{"formula": "Ba4Ir3Ga", "sg": "P-3m1, No. 164", "xc": "r²SCAN", "energy of formation [eV/atom]": -0.4}